Computed values

At the MACE-MPA-0+D3(BJ) (machine-learned potential) level, GdInCl6 (C2/c) shows a bulk modulus B_0 of 10 GPa.